Relaxed structures from a DFT study of Mo(CO)6 adsorbed on chlorinated monoclinic HfO2(-111), with 2.3 terminal Cl and 6.9 bridging Cl per nm²

They can include metastable forms and reference structures, such as a clean host or a free molecule. Learned potentials proposed many of the starting structures, and made any amorphous part.

A slab (C6Cl24Hf36MoO66), relaxed in r2SCAN+rVV10 with the first 42 atoms held:
133
Lattice="11.8704 0 0 -4.9449 11.0328 0 0 0 32" pbc="T T F"
Cl 4.511 2.11 5
Cl -1.092 5.788 5.001
Cl 5.171 9.465 5
Cl -0.351 2.509 5.469
Cl 5.913 6.187 5.468
Cl 0.31 9.863 5.469
Cl 7.944 3.608 5.684
Cl 2.34 7.286 5.684
Cl -3.265 10.963 5.684
Cl 7.888 0.628 5.99
Cl 2.283 4.305 5.99
Cl -3.322 7.982 5.99
O 10.39 0.469 7.192
Hf 9.594 2.335 7.177
O 4.785 4.146 7.191
Hf 3.989 6.012 7.177
O -0.821 7.824 7.192
Hf -1.616 9.69 7.177
Hf 3.752 2.41 7.281
Hf -1.853 6.087 7.281
Hf 4.412 9.765 7.281
O 4.139 0.48 7.472
O -1.466 4.158 7.473
O 4.799 7.835 7.473
Hf 6.124 0.074 7.667
Hf 0.519 3.752 7.667
Hf 6.784 7.429 7.666
O 1.78 2.051 7.759
O 8.045 5.729 7.76
O 2.44 9.406 7.759
Hf 0.452 0.42 7.875
Hf 6.717 4.098 7.874
Hf 1.112 7.775 7.874
O 5.896 2.092 8.122
O 0.29 5.77 8.122
O 6.556 9.447 8.122
O -0.585 2.196 8.509
O 5.681 5.873 8.509
O 0.076 9.551 8.509
O 8.383 2.891 8.671
O 2.777 6.569 8.671
O -2.828 10.246 8.671
O 3.76 2.922 9.389
O -1.846 6.598 9.388
O 4.42 10.276 9.389
O 6.624 0.19 9.748
O 1.018 3.868 9.748
O 7.284 7.545 9.748
O 0.229 0.289 9.986
O 6.495 3.966 9.986
O 0.889 7.644 9.985
Hf 5.438 2.033 10.284
Hf -0.167 5.71 10.284
Hf 6.099 9.387 10.283
O 4.192 0.41 10.451
O -1.414 4.087 10.452
O 4.852 7.764 10.45
Hf -0.273 2.316 10.623
Hf 5.993 5.993 10.622
Hf 0.387 9.67 10.622
Hf 8.527 3.477 10.668
Hf 2.922 7.154 10.666
Hf -2.683 10.833 10.667
O 9.672 1.69 10.829
O 4.067 5.369 10.828
O -1.538 9.047 10.828
Hf 8.429 0.061 10.981
Hf 2.824 3.74 10.982
Hf -2.781 7.417 10.981
O 1.754 1.821 11.295
O 8.019 5.497 11.296
O 2.415 9.175 11.295
O 7.238 1.907 11.518
O 1.634 5.586 11.515
O -3.972 9.265 11.516
O 4.497 2.844 11.885
O -1.109 6.522 11.883
O 5.156 10.195 11.885
O -0.124 2.906 12.643
O 6.141 6.583 12.642
O 0.539 10.262 12.642
O 8.843 3.584 12.751
O 3.24 7.264 12.751
O -2.365 10.944 12.75
O 7.977 -0.001 13.145
O 2.369 3.68 13.146
O -3.235 7.357 13.142
Hf 1.547 1.679 13.412
Hf 7.811 5.355 13.413
Hf 2.207 9.032 13.409
O 0.208 0.061 13.505
O 6.473 3.735 13.51
O 0.867 7.414 13.503
Hf 7.731 2.021 13.572
Hf 2.124 5.7 13.571
Hf -3.477 9.378 13.57
O 9.717 1.621 13.813
O 4.11 5.301 13.808
O -1.492 8.98 13.803
Hf 4.5 3.37 13.994
Hf -1.107 7.048 13.99
Hf 5.161 10.722 13.987
O 3.462 1.631 14.116
Hf -1.354 3.444 14.138
O -2.142 5.306 14.109
Hf 4.913 7.121 14.138
O 4.119 8.984 14.125
Hf -0.694 10.801 14.134
Cl 5.986 1.46 15.264
Cl 0.373 5.154 15.269
Cl 6.646 8.827 15.256
Cl 0.316 2.173 15.607
Cl 6.577 5.85 15.606
Cl 0.966 9.509 15.605
Cl 8.588 3.262 15.812
Cl 2.976 6.928 15.801
Cl -2.617 10.617 15.811
Cl 3.788 3.667 16.292
Cl -1.863 7.348 16.272
Cl 4.446 11.028 16.29
O 5.159 8.103 18.005
O 6.638 0.292 18.324
O 0.818 6.777 18.329
C 4.271 8.369 18.674
C 1.493 7.503 18.894
C 2.078 10.398 18.868
Mo 2.718 8.771 19.952
C 3.955 10.017 21.02
C 3.322 7.185 21.108
C 1.191 9.124 21.283
O 4.646 10.708 21.608
O 3.654 6.308 21.757
O 0.346 9.313 22.026

A slab (C6Cl24Hf36MoO66), relaxed in r2SCAN+rVV10 with the first 42 atoms held:
133
Lattice="11.8704 0 0 -4.9449 11.0328 0 0 0 32" pbc="T T F"
Cl 4.511 2.11 5
Cl -1.092 5.788 5.001
Cl 5.171 9.465 5
Cl -0.351 2.509 5.469
Cl 5.913 6.187 5.468
Cl 0.31 9.863 5.469
Cl 7.944 3.608 5.684
Cl 2.34 7.286 5.684
Cl -3.265 10.963 5.684
Cl 7.888 0.628 5.99
Cl 2.283 4.305 5.99
Cl -3.322 7.982 5.99
O 10.39 0.469 7.192
Hf 9.594 2.335 7.177
O 4.785 4.146 7.191
Hf 3.989 6.012 7.177
O -0.821 7.824 7.192
Hf -1.616 9.69 7.177
Hf 3.752 2.41 7.281
Hf -1.853 6.087 7.281
Hf 4.412 9.765 7.281
O 4.139 0.48 7.472
O -1.466 4.158 7.473
O 4.799 7.835 7.473
Hf 6.124 0.074 7.667
Hf 0.519 3.752 7.667
Hf 6.784 7.429 7.666
O 1.78 2.051 7.759
O 8.045 5.729 7.76
O 2.44 9.406 7.759
Hf 0.452 0.42 7.875
Hf 6.717 4.098 7.874
Hf 1.112 7.775 7.874
O 5.896 2.092 8.122
O 0.29 5.77 8.122
O 6.556 9.447 8.122
O -0.585 2.196 8.509
O 5.681 5.873 8.509
O 0.076 9.551 8.509
O 8.383 2.891 8.671
O 2.777 6.569 8.671
O -2.828 10.246 8.671
O 3.759 2.921 9.389
O -1.845 6.598 9.387
O 4.42 10.276 9.389
O 6.624 0.189 9.748
O 1.019 3.868 9.747
O 7.284 7.545 9.747
O 0.23 0.289 9.986
O 6.494 3.966 9.986
O 0.89 7.644 9.986
Hf 5.438 2.033 10.284
Hf -0.165 5.71 10.282
Hf 6.098 9.387 10.284
O 4.192 0.409 10.452
O -1.413 4.087 10.452
O 4.851 7.764 10.452
Hf -0.273 2.315 10.623
Hf 5.992 5.992 10.623
Hf 0.387 9.671 10.623
Hf 8.528 3.477 10.667
Hf 2.922 7.153 10.668
Hf -2.683 10.832 10.668
O 9.673 1.691 10.828
O 4.067 5.369 10.827
O -1.539 9.047 10.828
Hf 8.43 0.061 10.982
Hf 2.824 3.739 10.983
Hf -2.784 7.418 10.978
O 1.755 1.819 11.296
O 8.021 5.497 11.294
O 2.415 9.174 11.296
O 7.238 1.907 11.515
O 1.633 5.585 11.519
O -3.973 9.265 11.517
O 4.496 2.843 11.884
O -1.107 6.525 11.88
O 5.158 10.199 11.884
O -0.123 2.904 12.643
O 6.144 6.582 12.641
O 0.537 10.259 12.645
O 8.843 3.582 12.749
O 3.239 7.263 12.751
O -2.366 10.94 12.753
O 7.976 0 13.145
O 2.369 3.678 13.149
O -3.234 7.356 13.137
Hf 1.548 1.677 13.413
Hf 7.812 5.354 13.41
Hf 2.209 9.032 13.412
O 0.208 0.058 13.511
O 6.473 3.736 13.506
O 0.87 7.414 13.505
Hf 7.732 2.022 13.569
Hf 2.128 5.699 13.577
Hf -3.479 9.375 13.574
O 9.716 1.622 13.812
O 4.113 5.3 13.805
O -1.493 8.978 13.811
Hf 4.5 3.368 13.994
Hf -1.105 7.045 13.975
Hf 5.16 10.723 13.994
O 3.463 1.628 14.116
Hf -1.353 3.442 14.137
O -2.137 5.303 14.097
Hf 4.913 7.121 14.137
O 4.124 8.984 14.114
Hf -0.693 10.799 14.139
Cl 5.989 1.465 15.258
Cl 0.372 5.161 15.274
Cl 6.643 8.823 15.267
Cl 0.318 2.175 15.608
Cl 6.577 5.845 15.605
Cl 0.967 9.513 15.611
Cl 8.591 3.266 15.81
Cl 2.989 6.937 15.81
Cl -2.626 10.613 15.81
Cl 3.779 3.667 16.285
Cl -1.9 7.33 16.254
Cl 4.439 11.02 16.289
O 4.707 0.576 18.026
O 0.669 7.177 18.383
O -3.795 8.805 18.563
C -0.522 10.776 18.758
C 0.036 7.929 18.962
C -2.786 8.96 19.074
Mo -1.021 9.298 20.08
C 0.692 9.68 21.145
C -2.006 10.676 21.239
C -1.516 7.804 21.406
O 1.637 9.902 21.745
O 2.401 0.416 21.885
O -1.788 6.971 22.137

A slab (C6Cl24Hf36MoO66), relaxed in r2SCAN+rVV10 with the first 42 atoms held:
133
Lattice="11.8704 0 0 -4.9449 11.0328 0 0 0 32" pbc="T T F"
Cl 4.511 2.11 5
Cl -1.092 5.788 5.001
Cl 5.171 9.465 5
Cl -0.351 2.509 5.469
Cl 5.913 6.187 5.468
Cl 0.31 9.863 5.469
Cl 7.944 3.608 5.684
Cl 2.34 7.286 5.684
Cl -3.265 10.963 5.684
Cl 7.888 0.628 5.99
Cl 2.283 4.305 5.99
Cl -3.322 7.982 5.99
O 10.39 0.469 7.192
Hf 9.594 2.335 7.177
O 4.785 4.146 7.191
Hf 3.989 6.012 7.177
O -0.821 7.824 7.192
Hf -1.616 9.69 7.177
Hf 3.752 2.41 7.281
Hf -1.853 6.087 7.281
Hf 4.412 9.765 7.281
O 4.139 0.48 7.472
O -1.466 4.158 7.473
O 4.799 7.835 7.473
Hf 6.124 0.074 7.667
Hf 0.519 3.752 7.667
Hf 6.784 7.429 7.666
O 1.78 2.051 7.759
O 8.045 5.729 7.76
O 2.44 9.406 7.759
Hf 0.452 0.42 7.875
Hf 6.717 4.098 7.874
Hf 1.112 7.775 7.874
O 5.896 2.092 8.122
O 0.29 5.77 8.122
O 6.556 9.447 8.122
O -0.585 2.196 8.509
O 5.681 5.873 8.509
O 0.076 9.551 8.509
O 8.383 2.891 8.671
O 2.777 6.569 8.671
O -2.828 10.246 8.671
O 3.76 2.921 9.388
O -1.845 6.599 9.389
O 4.42 10.276 9.389
O 6.624 0.19 9.748
O 1.019 3.868 9.747
O 7.284 7.545 9.747
O 0.229 0.289 9.986
O 6.495 3.967 9.985
O 0.889 7.644 9.986
Hf 5.438 2.032 10.283
Hf -0.166 5.71 10.284
Hf 6.098 9.387 10.284
O 4.191 0.409 10.451
O -1.413 4.087 10.45
O 4.852 7.764 10.451
Hf -0.273 2.315 10.622
Hf 5.992 5.993 10.622
Hf 0.387 9.671 10.623
Hf 8.528 3.476 10.666
Hf 2.922 7.155 10.667
Hf -2.683 10.831 10.668
O 9.672 1.691 10.828
O 4.067 5.37 10.828
O -1.538 9.046 10.829
Hf 8.43 0.062 10.982
Hf 2.824 3.739 10.981
Hf -2.782 7.417 10.981
O 1.754 1.819 11.296
O 8.021 5.497 11.294
O 2.414 9.176 11.295
O 7.239 1.908 11.515
O 1.633 5.587 11.516
O -3.973 9.262 11.518
O 4.497 2.844 11.882
O -1.109 6.518 11.886
O 5.157 10.198 11.885
O -0.124 2.905 12.642
O 6.144 6.584 12.642
O 0.536 10.26 12.643
O 8.846 3.586 12.75
O 3.241 7.266 12.75
O -2.367 10.938 12.751
O 7.974 0.002 13.146
O 2.37 3.679 13.142
O -3.233 7.354 13.146
Hf 1.546 1.677 13.413
Hf 7.813 5.354 13.409
Hf 2.207 9.034 13.412
O 0.207 0.057 13.51
O 6.472 3.736 13.502
O 0.869 7.416 13.505
Hf 7.729 2.022 13.57
Hf 2.128 5.7 13.57
Hf -3.479 9.376 13.573
O 9.716 1.623 13.808
O 4.113 5.302 13.803
O -1.494 8.976 13.813
Hf 4.498 3.369 13.99
Hf -1.104 7.044 13.988
Hf 5.16 10.725 13.994
O 3.463 1.628 14.108
Hf -1.352 3.443 14.138
O -2.146 5.306 14.124
Hf 4.911 7.123 14.134
O 4.123 8.986 14.116
Hf -0.694 10.798 14.138
Cl 5.978 1.475 15.268
Cl 0.382 5.149 15.256
Cl 6.646 8.815 15.265
Cl 0.313 2.172 15.606
Cl 6.571 5.831 15.605
Cl 0.977 9.527 15.607
Cl 8.58 3.25 15.799
Cl 2.988 6.939 15.811
Cl -2.622 10.616 15.812
Cl 3.743 3.67 16.272
Cl -1.819 7.349 16.291
Cl 4.449 11.023 16.292
O -1.097 4.408 18.004
O 6.427 3.063 18.32
O 7.298 7.612 18.34
C -1.988 4.664 18.674
C 7.103 3.788 18.888
C 7.684 6.683 18.881
Mo 8.327 5.049 19.954
C -2.31 6.287 21.035
C 8.934 3.452 21.092
C 6.801 5.385 21.29
O -1.621 6.974 21.631
O 9.268 2.566 21.73
O 5.957 5.563 22.037

A slab (C6Cl24Hf36MoO66), relaxed in r2SCAN+rVV10 with the first 42 atoms held:
133
Lattice="11.8704 0 0 -4.9449 11.0328 0 0 0 32" pbc="T T F"
Cl 4.511 2.11 5
Cl -1.092 5.788 5.001
Cl 5.171 9.465 5
Cl -0.351 2.509 5.469
Cl 5.913 6.187 5.468
Cl 0.31 9.863 5.469
Cl 7.944 3.608 5.684
Cl 2.34 7.286 5.684
Cl -3.265 10.963 5.684
Cl 7.888 0.628 5.99
Cl 2.283 4.305 5.99
Cl -3.322 7.982 5.99
O 10.39 0.469 7.192
Hf 9.594 2.335 7.177
O 4.785 4.146 7.191
Hf 3.989 6.012 7.177
O -0.821 7.824 7.192
Hf -1.616 9.69 7.177
Hf 3.752 2.41 7.281
Hf -1.853 6.087 7.281
Hf 4.412 9.765 7.281
O 4.139 0.48 7.472
O -1.466 4.158 7.473
O 4.799 7.835 7.473
Hf 6.124 0.074 7.667
Hf 0.519 3.752 7.667
Hf 6.784 7.429 7.666
O 1.78 2.051 7.759
O 8.045 5.729 7.76
O 2.44 9.406 7.759
Hf 0.452 0.42 7.875
Hf 6.717 4.098 7.874
Hf 1.112 7.775 7.874
O 5.896 2.092 8.122
O 0.29 5.77 8.122
O 6.556 9.447 8.122
O -0.585 2.196 8.509
O 5.681 5.873 8.509
O 0.076 9.551 8.509
O 8.383 2.891 8.671
O 2.777 6.569 8.671
O -2.828 10.246 8.671
O 3.76 2.921 9.389
O -1.845 6.598 9.387
O 4.42 10.277 9.389
O 6.624 0.19 9.748
O 1.019 3.868 9.747
O 7.284 7.545 9.748
O 0.23 0.29 9.986
O 6.495 3.966 9.986
O 0.89 7.644 9.986
Hf 5.439 2.032 10.284
Hf -0.165 5.709 10.28
Hf 6.098 9.388 10.285
O 4.191 0.409 10.451
O -1.412 4.087 10.452
O 4.853 7.764 10.451
Hf -0.273 2.316 10.624
Hf 5.992 5.992 10.623
Hf 0.388 9.671 10.623
Hf 8.528 3.477 10.668
Hf 2.923 7.156 10.667
Hf -2.682 10.832 10.668
O 9.673 1.692 10.829
O 4.067 5.369 10.829
O -1.539 9.046 10.829
Hf 8.43 0.062 10.982
Hf 2.825 3.739 10.982
Hf -2.784 7.418 10.978
O 1.755 1.82 11.297
O 8.02 5.497 11.296
O 2.416 9.175 11.296
O 7.239 1.908 11.517
O 1.634 5.586 11.516
O -3.973 9.264 11.518
O 4.497 2.843 11.884
O -1.108 6.521 11.88
O 5.158 10.2 11.884
O -0.124 2.904 12.645
O 6.144 6.582 12.643
O 0.539 10.262 12.642
O 8.845 3.585 12.751
O 3.244 7.265 12.751
O -2.366 10.94 12.752
O 7.977 0.001 13.146
O 2.372 3.68 13.146
O -3.233 7.355 13.139
Hf 1.548 1.678 13.414
Hf 7.814 5.354 13.413
Hf 2.21 9.035 13.412
O 0.21 0.058 13.513
O 6.472 3.735 13.506
O 0.872 7.417 13.498
Hf 7.732 2.023 13.572
Hf 2.13 5.701 13.569
Hf -3.478 9.376 13.574
O 9.717 1.623 13.812
O 4.113 5.301 13.81
O -1.491 8.977 13.805
Hf 4.5 3.369 13.992
Hf -1.101 7.045 13.968
Hf 5.162 10.725 13.995
O 3.464 1.628 14.114
Hf -1.351 3.442 14.143
O -2.139 5.305 14.111
Hf 4.915 7.122 14.139
O 4.127 8.984 14.115
Hf -0.692 10.797 14.137
Cl 5.985 1.464 15.267
Cl 0.38 5.159 15.259
Cl 6.648 8.821 15.27
Cl 0.323 2.178 15.608
Cl 6.58 5.844 15.606
Cl 0.971 9.518 15.606
Cl 8.58 3.26 15.805
Cl 2.988 6.939 15.812
Cl -2.615 10.613 15.816
Cl 3.782 3.665 16.288
Cl -1.858 7.348 16.259
Cl 4.445 11.023 16.289
O -1.071 4.402 18.054
O 7.42 7.514 18.532
C -1.4 5.171 18.834
O -0.108 8.756 18.921
C 8.316 7.153 19.14
C -0.769 7.957 19.398
Mo -1.957 6.521 20.273
C 8.722 5.088 21.135
C -0.373 5.91 21.428
O 8.058 4.289 21.607
C -2.487 7.86 21.741
O 0.504 5.572 22.074
O -2.775 8.6 22.559
